Relaxed structures from a DFT study of Te on Se's site in free-standing monolayer 2H-MoSe2

They can include metastable forms and reference structures, such as a clean host or a free molecule. Learned potentials proposed many of the starting structures, and made any amorphous part.

A slab (Mo36Se71Te, charge +1, net moment 1 μB), relaxed in HSE06:
108
Lattice="19.6876 0 0 -9.8438 17.05 0 0 0 19" pbc="T T F"
Se 3.278 1.895 7.738
Se 6.561 1.892 7.714
Se 9.842 1.894 7.708
Se 13.128 1.894 7.712
Se 16.411 1.892 7.738
Se -1.635 4.733 7.738
Se 1.637 4.73 7.74
Se 4.918 4.736 7.718
Se 8.204 4.736 7.708
Se 11.485 4.734 7.707
Se 14.766 4.736 7.715
Se -3.28 7.576 7.713
Se -0.001 7.574 7.72
Se 3.282 7.578 7.713
Se 6.561 7.575 7.708
Se 9.842 7.579 7.705
Se 13.128 7.578 7.707
Se -4.923 10.422 7.708
Se -1.638 10.42 7.71
Se 1.64 10.416 7.71
Se 4.92 10.421 7.707
Se 8.205 10.421 7.708
Se 11.484 10.419 7.708
Se -6.561 13.264 7.714
Se -3.283 13.261 7.711
Se -0.002 13.263 7.709
Se 3.284 13.263 7.71
Se 6.562 13.26 7.712
Se 9.843 13.265 7.718
Se -8.206 16.105 7.739
Se -4.93 16.108 7.724
Se -1.641 16.103 7.711
Se 1.641 16.1 7.709
Se 4.926 16.106 7.72
Se 8.207 16.108 7.738
Se -0.002 1.896 7.802
Mo 3.283 0 9.389
Mo 9.846 0.001 9.36
Mo 13.12 -0.001 9.365
Mo 4.932 2.844 9.373
Mo 8.203 2.842 9.361
Mo 11.482 2.839 9.36
Mo 14.759 2.845 9.371
Mo 1.668 2.853 9.413
Mo 18.017 2.858 9.413
Mo 0.001 5.694 9.387
Mo 3.284 5.693 9.373
Mo 6.566 5.682 9.362
Mo 9.846 5.685 9.357
Mo 13.12 5.685 9.361
Mo 16.401 5.688 9.371
Mo -4.921 8.529 9.36
Mo -1.643 8.53 9.366
Mo 1.642 8.526 9.366
Mo 4.925 8.53 9.361
Mo 8.201 8.526 9.358
Mo 11.485 8.522 9.357
Mo -6.564 11.366 9.361
Mo -3.28 11.364 9.361
Mo 0.002 11.369 9.361
Mo 3.279 11.368 9.36
Mo 6.562 11.362 9.36
Mo 9.846 11.366 9.362
Mo -8.199 14.198 9.373
Mo -4.918 14.207 9.367
Mo -1.642 14.209 9.362
Mo 1.641 14.205 9.361
Mo 4.922 14.208 9.365
Mo 8.196 14.201 9.372
Mo -3.277 17.047 9.367
Mo 6.556 17.043 9.386
Mo 9.846 17.021 9.412
Se 3.319 1.893 11.045
Se 6.574 1.892 11.019
Se 9.843 1.895 11.012
Se 13.115 1.894 11.017
Se 16.368 1.889 11.041
Se 4.931 4.744 11.02
Se 8.209 4.738 11.011
Se 11.481 4.735 11.01
Se 14.754 4.743 11.019
Se -1.655 4.771 11.042
Se 1.655 4.768 11.042
Se -3.287 7.587 11.017
Se -0.002 7.596 11.025
Se 3.289 7.59 11.019
Se 6.565 7.578 11.011
Se 9.842 7.579 11.009
Se 13.124 7.58 11.01
Se -4.923 10.421 11.012
Se -1.639 10.425 11.014
Se 1.641 10.422 11.014
Se 4.92 10.421 11.013
Se 8.205 10.417 11.011
Se 11.485 10.414 11.011
Se 6.555 13.249 11.018
Se -6.555 13.252 11.019
Se -3.278 13.257 11.015
Se -0.001 13.263 11.013
Se 3.28 13.26 11.014
Se 9.842 13.251 11.019
Se -8.184 16.071 11.044
Se -4.911 16.097 11.025
Se -1.634 16.101 11.015
Se 1.637 16.099 11.014
Se 4.906 16.096 11.024
Se 8.183 16.073 11.042
Te -0.003 1.896 11.295

A slab (Mo36Se71Te, charge -1, net moment 1 μB), relaxed in HSE06:
108
Lattice="19.6876 0 0 -9.8438 17.05 0 0 0 19" pbc="T T F"
Se 3.275 1.895 7.746
Se 6.561 1.893 7.72
Se 9.844 1.894 7.713
Se 13.126 1.892 7.72
Se 16.412 1.893 7.747
Se -1.638 4.733 7.746
Se 1.638 4.732 7.747
Se 4.919 4.736 7.723
Se 8.201 4.735 7.712
Se 11.486 4.734 7.712
Se 14.769 4.735 7.723
Se -3.279 7.576 7.72
Se 0 7.572 7.729
Se 3.278 7.577 7.72
Se 6.562 7.577 7.711
Se 9.844 7.578 7.709
Se 13.126 7.577 7.712
Se -4.92 10.421 7.712
Se -1.641 10.418 7.716
Se 1.64 10.417 7.716
Se 4.921 10.421 7.713
Se 8.202 10.421 7.711
Se 11.485 10.42 7.712
Se -6.563 13.263 7.72
Se -3.282 13.262 7.716
Se 0 13.262 7.715
Se 3.281 13.262 7.716
Se 6.562 13.262 7.72
Se 9.844 13.265 7.723
Se -8.205 16.107 7.746
Se -4.928 16.107 7.729
Se -1.644 16.103 7.716
Se 1.642 16.102 7.716
Se 4.928 16.107 7.729
Se 8.204 16.108 7.746
Se 0 1.896 7.813
Mo 6.566 -0.001 9.368
Mo 9.843 -0.001 9.362
Mo 4.931 2.844 9.375
Mo 8.205 2.842 9.361
Mo 11.482 2.842 9.361
Mo 14.756 2.843 9.375
Mo 1.669 2.859 9.417
Mo 18.018 2.86 9.417
Mo -3.286 5.691 9.375
Mo 0 5.69 9.392
Mo 3.287 5.691 9.375
Mo 6.565 5.685 9.362
Mo 9.844 5.683 9.357
Mo 13.123 5.684 9.362
Mo -4.924 8.528 9.361
Mo -1.641 8.528 9.369
Mo 1.641 8.528 9.369
Mo 4.924 8.527 9.361
Mo 8.203 8.525 9.357
Mo 11.484 8.525 9.357
Mo -6.561 11.364 9.361
Mo -3.281 11.366 9.362
Mo 0 11.367 9.363
Mo 3.281 11.366 9.362
Mo 6.561 11.363 9.361
Mo 9.843 11.364 9.362
Mo -8.2 14.2 9.375
Mo -4.92 14.207 9.368
Mo -1.641 14.208 9.363
Mo 1.64 14.208 9.363
Mo 4.919 14.206 9.369
Mo 8.2 14.2 9.375
Mo -6.557 17.047 9.391
Mo 3.278 17.048 9.369
Mo 6.556 17.046 9.392
Mo 9.844 17.017 9.416
Se 3.318 1.893 11.042
Se 6.575 1.894 11.016
Se 9.844 1.895 11.009
Se 13.111 1.894 11.016
Se 16.369 1.892 11.043
Se 4.933 4.744 11.018
Se 8.206 4.738 11.007
Se 11.481 4.737 11.007
Se 14.755 4.743 11.018
Se -1.658 4.77 11.043
Se 1.658 4.77 11.043
Se -3.287 7.589 11.016
Se 0 7.595 11.024
Se 3.287 7.59 11.016
Se 6.567 7.58 11.007
Se 9.844 7.578 11.004
Se 13.121 7.58 11.007
Se -4.922 10.42 11.009
Se -1.642 10.424 11.012
Se 1.641 10.424 11.012
Se 4.922 10.42 11.009
Se 8.202 10.415 11.007
Se 11.485 10.415 11.006
Se -6.557 13.25 11.015
Se 6.556 13.249 11.015
Se 9.844 13.249 11.017
Se -3.277 13.258 11.012
Se 0 13.262 11.01
Se 3.276 13.258 11.012
Se -8.182 16.071 11.042
Se -4.908 16.096 11.023
Se -1.638 16.101 11.012
Se 1.636 16.1 11.012
Se 4.908 16.095 11.024
Se 8.182 16.071 11.042
Te -0.001 1.896 11.291
